Calculated properties

[PBEsol on r2SCAN geometries] hydroxylated monoclinic HfO2(001), with 7.6 bridging OH per nm², then modified (OH replaced by Br: 5.7 per nm²), recoil ejection of HfBr from the surface, kick away from the surface along its normal, on HfBr as a whole incl. bridging ligands, 4 Hf-O, 1 Hf-Br and 1 Br-Hf anchoring bonds, Hf 2.67 Å below the topmost atom, 1.06 nm² cell, 0 K (remark: not checked against measurements): energy to remove a neutral HfBr fragment to infinity without any relaxation = 18.66 eV